Calculated properties

Q: What does PW6B95-D3(BJ)//ωB97X-D3(BJ) give for the gas-phase protolysis Ga(CH3)3 + CH3C(O)OH → Ga(CH3C(O)O)(CH3)2 + CH4 (remark: the same calculation in ωB97M-V missed its lab check on activation energies)?
A: The H(TS) − H(separated reactants) at 298 K on the singlet (S = 0) surface is -26.6 kJ mol⁻¹.

Q: What does ωB97M-V//ωB97X-D3(BJ) give for the abstraction reaction O + Ir(Me-amd)(CO)₂ → OH + Ir(CH₃NC(CH₃)NCH₂)(CO)₂ (gas phase) (Me-amd: N,N'-dimethylacetamidinate) (remark: this method missed its lab check on activation energies)?
A: The activation enthalpy ΔH‡ at 298 K for the triplet pathway from isolated reactants is -53.7 kJ mol⁻¹.

Task: estimate the PW6B95-D3(BJ)//ωB97X-D3(BJ) result for RhCl(CO) + HF → RhHClF(CO) (gas phase, oxidative addition) (remark: the same calculation in ωB97M-V missed its lab check on activation energies).
Answer: activation enthalpy ΔH‡ at 298 K for the triplet pathway from isolated reactants 147.0 kJ mol⁻¹

Task: estimate the CCSD(T)//ωB97X-D3(BJ) result for the gas-phase formation of SnH(CH₃)₃ and CH₃SiH₂SiH₃ from Sn(CH₃)₄ and Si₂H₆ via ligand exchange (remark: not checked against measurements; its basis overbinds saddles with such heavy atoms, so the barrier is probably too low).
Answer: H(TS) − H(separated reactants) at 298 K on the singlet (S = 0) surface 246.3 kJ mol⁻¹